Calculated properties

Within optB88-vdW//rev-vdW-DF2, the reaction Mo(acac)3(g) + 9 H2O2(g) → Mo(s) + 9 CO2(g) + 6 CO(g) + 39/2 H2(g) (acac: acetylacetonate) (remark: this method missed its lab check, putting depositions too far uphill) is found to have a reaction energy from total electronic energies of -12.77 eV, a reaction free energy ΔG(T = 200 °C, p_i = 1 bar for each gas) of -31.92 eV, a reaction free energy ΔG(T = 300 °C, p_i = 1 bar for each gas) of -35.03 eV and a reaction free energy ΔG(T = 400 °C, p_i = 1 bar for each gas) of -38.16 eV.